Simulation summary

| Compound | Case | Theory | Remark | Harmonic wavenumber (intensity-weighted mean) [cm-1] | Harmonic wavenumber with D in place of H [cm-1] |
|---|---|---|---|---|---|
| α-cristobalite SiO2(101) with 4.9 single silanols per nm² | band of the wag of CH2 bonded to C and N (mixed with the umbrella of CH3 bonded to C; 4 modes per cell) at the reacting site after the step O-H* + Hf(NEt2)4 → O-Hf(NEt2)3* + HNEt2, 1.6 nm² cell | r²SCAN+rVV10 | such values missed their lab check in r2SCAN+rVV10; the product may have lower forms | 1388 | 1181 |